Computed values

Formula & Space group & Case & Method & Remark & Result \\
\hline
m-hafnium dioxide & - & copper substitutional on hafnium, charge -1, spin 1, about C1 symmetry, nucleus: O with 3 Hf at 2.11 to 2.21 Å and 1 Cu at 2.31 Å, 2.31 Å from the atom with the most spin & r2SCAN on HSE06 geometries & the ground state is unsure & C_Q(¹⁷O) -1.43 MHz; N↑ − N↓ in the atom's Voronoi cell 0.070 electrons \\
quartz (silicon dioxide) & P3₂21, No. 154 & boron interstitial defect, charge +2, spin 1/2, about C1 symmetry, nucleus: O with 1 B at 1.48 Å and 2 Si at 1.77 to 1.79 Å, 1.48 Å from the atom with the most spin & r2SCAN on HSE06 geometries & this charge is never the stable one & C_Q(¹⁷O) 6.43 MHz; N↑ − N↓ in the atom's Voronoi cell 0.036 electrons \\
alpha-aluminium oxide & R-3c, No. 167 & carbon substitutional on oxygen, charge -1, spin 1/2, about C2 symmetry, nucleus: O with 4 Al at 1.80 to 2.09 Å, 2.64 Å from the atom with the most spin, mean of 2 alike & PBEsol on HSE06 geometries & the sign means little, as η is near 1 & C_Q(¹⁷O) -1.82 MHz \\